HSE06 gives a sheet of VNi3Te8 (+2.25% biaxial strain in its plane) a calculated bandgap of 0.00 eV.

SevenNet-l3i5 (machine-learned potential) predicts that ordered Cd0.5Zn0.5O (P3m1) has a volume per atom of 14.7 Å3/atom.